Compound & Case & Theory & Remark & Result \\
\hline
gallium zinc oxide (amorphous, 1 Ga per 1 Zn) & O atom (bonded to 1 Ga and 3 Zn; 3.62 Å from the defect) at interstitial H (charge -1; as a hydroxyl; nearest metals Ga at 2.5 Å, Zn at 2.6 Å, Zn at 2.8 Å, Zn at 2.8 Å and Ga at 3.1 Å) & DFT-r2SCAN & such values missed their lab check; a learned potential made the glass; metals trap two of the electrons; includes a lasting rearrangement of the glass & NQCC C_Q for ¹⁷O 2.92 MHz; asymmetry parameter η of the electric field gradient tensor 0.61 \\
gallium zinc oxide (amorphous, 1 Ga per 5 Zn) & O atom (bonded to 4 Zn; 3.01 Å from the defect) at an O vacancy holding one H (charge +1; as H on metal; the missing O was bonded to 5 Zn; nearest metals Zn at 2.1 Å, Zn at 2.1 Å, Zn at 2.4 Å, Zn at 2.4 Å and Zn at 2.8 Å) & HSE06 on r2SCAN geometries & such values missed their lab check; a learned potential made the glass & NQCC C_Q for ¹⁷O -3.13 MHz \\
gallium zinc oxide (amorphous, 5 Ga per 1 Zn) & O atom (bonded to 2 Ga and 1 Zn; 2.87 Å from the defect) at two interstitial H from a split H2 (charge 0; as one H on metal and a hydroxyl; the metals nearest to either H are Ga at 1.6 Å, Ga at 2.4 Å, Ga at 2.5 Å, Zn at 2.8 Å and Ga at 3.0 Å) & DFT-r2SCAN & such values missed their lab check; a learned potential made the glass & NQCC C_Q for ¹⁷O 6.00 MHz; asymmetry parameter η of the electric field gradient tensor 0.41 \\
indium zinc oxide (amorphous, 2 In per 1 Zn) & O atom (bonded to 4 In; 3.66 Å from the defect) at an O vacancy (charge 0; the missing O was bonded to 3 In and 1 Zn; nearest metals In at 2.0 Å, In at 2.1 Å, In at 2.5 Å, Zn at 2.8 Å and In at 3.0 Å) & HSE06 on r2SCAN geometries & such values missed their lab check; a learned potential made the glass; it may ionize in a larger cell & NQCC C_Q for ¹⁷O 1.79 MHz \\
indium gallium oxide (amorphous, 1 In per 5 Ga) & O atom (bonded to 1 In and 2 Ga; 3.64 Å from the defect) at interstitial H (charge -1; as H on metal; nearest metals Ga at 1.6 Å, Ga at 2.9 Å, In at 3.4 Å, In at 3.4 Å and Ga at 3.5 Å) & DFT-r2SCAN & such values missed their lab check; a learned potential made the glass; usually not the lowest form at this charge & NQCC C_Q for ¹⁷O 5.37 MHz; asymmetry parameter η of the electric field gradient tensor 0.29 \\
Ga2O3 in the amorphous state & O atom (bonded to 3 Ga; 2.90 Å from the defect) at interstitial H (charge -1; as H on metal; nearest metals Ga at 1.6 Å, Ga at 1.8 Å, Ga at 2.8 Å, Ga at 2.8 Å and Ga at 3.0 Å) & HSE06 on r2SCAN geometries & such values missed their lab check; a learned potential made the glass; usually not the lowest form at this charge; includes a lasting rearrangement of the glass & NQCC C_Q for ¹⁷O 6.20 MHz \\
amorphous In-Ga-Zn oxide (In:Ga:Zn = 3:2:1) & O atom (bonded to 2 In and 1 Ga; 3.15 Å from the defect) at interstitial H (charge -1; as H on metal; nearest metals In at 1.8 Å, Zn at 2.1 Å, Ga at 2.7 Å, Zn at 3.1 Å and Ga at 3.5 Å) & LAK on r2SCAN geometries & such values missed their lab check; a learned potential made the glass; usually not the lowest form at this charge & NQCC C_Q for ¹⁷O 5.34 MHz \\
gallium zinc oxide (amorphous, 2 Ga per 1 Zn) & O atom (bonded to 3 Ga at 1.82 to 1.97 Å), pristine, quenched model 8 & HSE06 on r2SCAN geometries & such values missed their lab check; a learned potential made the glass & NQCC C_Q for ¹⁷O 6.25 MHz \\